First-principles data

A suspended (111)-oriented film, 1.23 nm in thickness, of cubic cobalt disilicide (CoSi2) [Fm-3m, cubic] (12 atomic layers, both faces Si-terminated and cut 0.77 Å above the next Co layer, with 8.2 H atoms/nm² adsorbed in an ordered layer on the top face, 300 K, current along [10-1]) was studied in PBEsol on rescaled r²SCAN geometries (remark: not checked against measurements), where its width-normalized ballistic conductance equals 11.3 G₀/nm, its ballistic conductance per unit cross-sectional area equals 0.716 ×10¹⁵ S/m², its conductance per unit cross section relative to bulk in the ballistic limit equals 0.890, its σ/σ_bulk (same constant τ) equals 0.674 and its ballistic conductance relative to the clean film along the same crystal direction equals 0.837.

an isolated pair of neutral Tc and Rh atoms (lowest electronic state found, relative to the separate atoms) was studied in scalar-relativistic PBE0 (remark: not checked against measurements), where its interatomic potential energy U(r) at r = 0.7 Å equals 929.7 eV, its interatomic potential energy U(r) at r = 0.8 Å equals 537.8 eV, its interatomic potential energy U(r) at r = 0.9 Å equals 312.8 eV, its interatomic potential energy U(r) at r = 1 Å equals 185.4 eV, its interatomic potential energy U(r) at r = 1.1 Å equals 110.9 eV and its interatomic potential energy U(r) at r = 1.2 Å equals 65.71 eV.